Computed values

monoclinic ZrO₂ (P2₁/c), Nb_Zr–Sc_Zr, charge -1, spin 1/2, about C1 symmetry, nucleus: Nb with 7 O at 1.96 to 2.31 Å, part of the defect and with the most spin by HSE06 (remark: transition-metal guests' couplings missed their lab check; much of the isotropic part may be the PAW potential's error; the PAW potential put a test molecule's isotropic part far off; the orbital term is left out, and may be large) → ⁹³Nb principal hyperfine coupling constant of smallest magnitude -26.0 MHz, principal component of A(⁹³Nb) with the second-largest absolute value -331 MHz, largest-magnitude principal value of the ⁹³Nb hyperfine tensor -381 MHz, A_iso,core(⁹³Nb) -49.0 MHz
m-HfO₂, Al_Hf–Nb_Hf, charge +1, spin 1/2, about C1 symmetry, nucleus: Nb with 7 O at 1.94 to 2.27 Å, part of the defect, 4.04 Å from the atom with the most spin by HSE06 (remark: transition-metal guests' couplings missed their lab check; a lower, rearranged state exists) → ⁹³Nb principal hyperfine coupling constant of smallest magnitude 0.54 MHz, principal component of A(⁹³Nb) with the second-largest absolute value 0.75 MHz, largest-magnitude principal value of the ⁹³Nb hyperfine tensor 1.73 MHz, A_iso,core(⁹³Nb) 0.04 MHz